Calculated properties

With PBE+D3(BJ), we obtain for an aluminum-on-gallium substitution in In3GaSe2S2 [P3m1] (-3% (0001) epitaxial strain, dopant fraction 1/4) a ΔE_sub of -0.2 eV. With SevenNet-l3i5 (machine-learned potential), we obtain for an oxygen-on-nitrogen substitution (next to 2 Sc and 4 Zr) in Zr3ScN4 [Pm-3m] (1/16 substitution) a ΔE_sub of -1.7 eV. With PBE+D3(BJ), we obtain for a germanium-on-phosphorus substitution (next to 3 Al and 1 In) in In2AlP2As [P3m1] (1/8 substitution) (remark: doubtful: it includes the strain energy of another functional's geometry) a ΔE_sub of 1.6 eV. With r2SCAN+D3(BJ), we obtain for a chlorine-on-sulfur substitution (site 1 of 3) in Hf2ZrS6 [P-3m1] (1/24 substitution) a ΔE_sub of -0.2 eV. With DFT-PBE, we obtain for a tellurium-on-arsenic substitution (site 3 of 3) in Al6PAs3Sb2 [P1] (1/9 substitution) a ΔE_sub of 1.0 eV. With PBE+D3(BJ), we obtain for Zr substituting for Hf (site 4 of 5) in Hf5S6Se4 [P3m1] (1 in 15) a ΔE_sub of 0.0 eV. With PBE+D3(BJ), we obtain for a vanadium-on-titanium substitution in TiSnS3Se [P3m1] (1/4 substitution) a ΔE_sub of 1.7 eV. Calculations on a magnesium-on-aluminum substitution (site 3 of 3) in GaAl5N6 [R3] (1/20 substitution) with DFT-PBE yield a ΔE_sub of 3.3 eV. With DFT-PBEsol, we obtain for an arsenic-on-silicon substitution (next to 3 C) in Si3C [R3m] (1/21 substitution) a ΔE_sub of 1.3 eV. With PBE+D3(BJ), we obtain for In substituting for Cd in CdCl2 [C2/m] (1 in 12) a ΔE_sub of 0.9 eV. With PET-OMat-S (machine-learned potential), we obtain for a zinc-on-aluminum substitution in AlBN2 [P-4m2] (1/8 substitution) a ΔE_sub of 3.5 eV. With MACE-MPA-0 (machine-learned potential), we obtain for an oxygen-on-carbon substitution in Na5C3N6 [Im-3m] (1/6 substitution) a ΔE_sub of 2.9 eV. With DFT-PBEsol, we obtain for an arsenic-on-silicon substitution (next to 4 Pd and 2 Pt) in PtPdSi2 [P4mm] (1/16 substitution) (remark: doubtful: it includes the strain energy of another functional's geometry) a ΔE_sub of 1.3 eV. Calculations on a bromine-on-sulfur substitution in MoSSe [R3m] ((0001) biaxial strain ε∥ = -3% (ordered-cell indexing), 1 of 12 sublattice sites) with PET-MAD-S 1.6+D3(BJ) (machine-learned potential) yield a ΔE_sub of 1.0 eV. Calculations on a vanadium-on-tin substitution (site 2 of 3) in HfSn3O8 [Pmmm] (1/6 substitution) with DFT-r2SCAN (remark: doubtful) yield a ΔE_sub of -1.8 eV. With rev-vdW-DF2, we obtain for a phosphorus-on-tellurium substitution (3-fold site) in PbSb2Te4 [R-3m] (1/16 substitution) a ΔE_sub of 0.9 eV. With PET-OMat-S+D3(BJ) (machine-learned potential), we obtain for a bismuth-on-molybdenum substitution in WMoS4 [P-3m1] (1/8 substitution) a ΔE_sub of 6.3 eV. Calculations on Hg substituting for Al in CuAlTe2 [I-42d] (1 in 8) with DFT (LDA) (remark: doubtful: it includes the strain energy of another functional's geometry) yield a ΔE_sub of 1.0 eV. Calculations on C substituting for N (site 2 of 2) in β-Si3N4 [P63/m] (1 in 16) with DFT (LDA) (remark: doubtful: it includes the strain energy of another functional's geometry) yield a ΔE_sub of 4.6 eV. Calculations on As substituting for Te in Be4Te3Se [P-43m] (1 in 12) with DFT-PBEsol (remark: doubtful) yield a ΔE_sub of 1.1 eV. Calculations on a hafnium-on-antimony substitution (site 1 of 2) in a sheet of Bi2Sb2S3Te3 (1/4 substitution) with DFT-PBE yield a ΔE_sub of -2.4 eV. With LAK, we obtain for a phosphorus-on-selenium substitution in Mg4SeTe3 [P-4m2] (1/4 substitution) (remark: doubtful: it includes the strain energy of another functional's geometry) a ΔE_sub of 2.7 eV. Calculations on an indium-on-palladium substitution in hexagonal palladium monotelluride (1/16 substitution) with r2SCAN+rVV10 (remark: doubtful: it includes the strain energy of another functional's geometry) yield a ΔE_sub of 0.6 eV. With MACE-MPA-0 (machine-learned potential), we obtain for a gallium-on-cobalt substitution in MoCoAl10 [R-3] (1/4 substitution) a ΔE_sub of 1.4 eV.